| Formula | Space group | Case | Functional | Remark | Result |
|---|---|---|---|---|---|
| Sn2PbSi5 | P-42m | -2.25% uniaxial strain along [001] | LDA | - | density of states within about 0.2 eV of the Fermi level 0.016 states/eV per atom; energy relative to the unstrained cell 3.297 meV/atom; uniaxial stress, positive in tension -1.835 GPa |
| ordered Hf₀.₅Zr₀.₅Pd₂ | F4̄3m, no. 216 | - | vdW-DF | - | energy of formation -0.45 eV/atom |
| Pb₄Zr₃O₁₀ | I4/mmm, no. 139 | at the lattice parameters of Ba₄Zr₃O₁₀ | r²SCAN | - | lowest optical phonon at the zone centre (negative if imaginary) -132.2 cm⁻¹ |
| CaSnS₂ | P4/mmm, no. 123 | - | RPA@r2SCAN | - | energy of formation -1.49 eV/atom |
| A15 Ta3Au | Pm-3n | +1% biaxial strain in the (001) plane | optB88-vdW | - | density of states within about 0.2 eV of the Fermi level 1.487 states/eV per atom; energy relative to the unstrained cell 4.782 meV/atom; mean in-plane stress, positive in tension 4.166 GPa |
| MoRh₂Al | P4/mmm, no. 123 | - | r²SCAN | without LO-TO splitting | top optical phonon 351 cm-1 |
| Pt₂Ni₄Al₃Ge₃ | I4/mmm, no. 139 | - | PBEsol+DMFT | - | largest lasting moment of a d shell in the paramagnet 0.038 μB; largest instantaneous moment of a d shell 0.935 μB; mass enhancement of the quasiparticles 1.081 |
| Sr₂Mg₂SiGe | P4mm, no. 99 | - | MACE-MPA-0 (machine-learned potential) | - | volume 26.1 Å³/atom |
| PtCu₅ | P2/m, no. 10 | - | PBEsol+SOC | - | density of states within about 0.4 eV of the Fermi level 0.341 states/eV per atom |
| Ca₂Mg₂Si₃Ge₃ | Pm, no. 6 | - | r2SCAN+D3(BJ) | - | volume 22.6 Å³/atom |
| Tl₂HfBr₂I₄ | C2/m, no. 12 | - | PBEsol | - | volume 36.0 Å³/atom |
| ordered CGe₀.₄Si₀.₆ | Imm2, no. 44 | - | SG4 | doubtful: it includes the strain energy of another functional's geometry | energy of formation 0.63 eV/atom |
| VZn3 | Cmcm | - | PBEsol+SOC | - | net moment 0.19 μB/atom |
| Al₅BiAs₂Se₃ | Pmm2, no. 25 | - | HSE12s+SOC | - | calculated band gap 1.03 eV |
| HfFe5 | F-43m | +1.2% uniaxial strain along [110] | PET-OMat-S (machine-learned potential) | - | lowest optical phonon at the zone centre (negative if imaginary) 140.0 cm⁻¹ |
| Ti₂Bi | I4/mmm, no. 139 | +3% (100) biaxial strain, out-of-plane dimension fixed | PET-OMat-S (machine-learned potential) | - | energy relative to the unstrained cell 20.00 meV/atom; mean in-plane stress, positive in tension 4.740 GPa |
| V₂In | I4/mmm, no. 139 | +3% strain applied along the [001] axis | PBEsol | - | phonon-limited resistivity at 300 K 17.1 μΩ cm |
| BeZn3SeTe3 | Amm2 | - | r2SCAN+D4 | - | mean electron mass 0.16 m_e |
| Sc3In3AlN7 | R3m | - | HSE06 | doubtful: the step to a band edge, which was taken from another method's bands, may not hold here | calculated smallest direct gap 2.282 eV |
| Cd3HgS3Se | Amm2 | - | MS0 | - | hole mass (harmonic mean over directions) 0.262 m_e |
| Al₂B₄N₃P₃ | C222, no. 21 | - | r²SCAN | - | hole mass (harmonic mean over directions) 0.540 m_e; shear modulus (Hill average) 125.6 GPa; Young's modulus (Hill average) 308.2 GPa; Poisson's ratio (Hill average) 0.227; longitudinal speed of sound in a polycrystal 10.63 km/s |
| Ta₂VRh | P4/mmm, no. 123 | - | HSE12 | - | density of states within about 0.2 eV of the Fermi level 0.585 states/eV per atom; mean Fermi velocity 4.344 10⁵ m/s |
| LaPdCuZn | R3m, no. 160 | - | PET-OMat-S (machine-learned potential) | - | energy of formation -0.51 eV/atom |
| Rb₃TaSeTe₃ | R3m, no. 160 | - | mBJ | - | hole mass (harmonic mean over directions) 1.102 m_e |
| Pd₂NiSn₄ | R3̄m, no. 166 | - | HSE06 | - | calculated band gap 0.00 eV |
| NbW | Cmmm, no. 65 | - | PET-OMAD-S (machine-learned potential) | - | volume 16.5 Å³/atom |
| Mg₂YNbO₆ | R3, no. 146 | - | r²SCAN | - | volume 11.6 Å³/atom |
| HfSnSe₂Te₂ | C2/m, no. 12 | +2% (100) biaxial strain | r2SCAN+D3(BJ) | without LO-TO splitting | top optical phonon 195 cm-1 |
| ordered HfSi₀.₂₅Ge₀.₇₅ | Pm, no. 6 | - | AM05 | - | volume 17.5 Å³/atom |
| RbK₂LaBr₆ | R3, no. 146 | +1% (0001) biaxial strain | r²SCAN | - | lattice constant a 8.299 Å; lattice constant c 21.13 Å; density 3.091 g/cm³; mean distance to the nearest neighbour 3.069 Å; shortest distance from Rb to its first shell of neighbours 3.370 Å; longest distance from Rb to its first shell of neighbours 3.508 Å |
| IrAg₇ | Fm3̄m, no. 225 | +3% (001) biaxial strain | LDA | - | density of states within about 0.2 eV of the Fermi level 0.387 states/eV per atom; energy relative to the unstrained cell 5.994 meV/atom; mean in-plane stress, positive in tension 1.825 GPa |
| NbPt | P4/mmm, no. 123 | - | HSE06 | - | density of states within about 0.2 eV of the Fermi level 0.401 states/eV per atom; mean Fermi velocity 8.718 10⁵ m/s |